Computed values

Within AM05, an In dopant on a Zn site (next to 4 Ag and 8 Zn) in Zn5Ag4 (I4/mmm) (1 out of 15) is found to have a density of states within about 0.4 eV of the Fermi energy of 0.233 states/eV per atom. A Bi dopant on a Sb site in SnAuSb (F-43m) (1 out of 8) was studied in r²SCAN, where its substitution energy equals -0.05 eV. The (11-20) face of MoTa2HfC3 (R3m) (film thickness 7.8 Å) was studied in SevenNet-l3i5 (machine-learned potential), where its surface energy σ equals 2.71 J/m2. The (0 1 0) face of Ti2Hf3C2N3 (Imm2) (film thickness 4.5 Å) was studied in r2SCAN+SOC, where its work function equals 2.45 eV.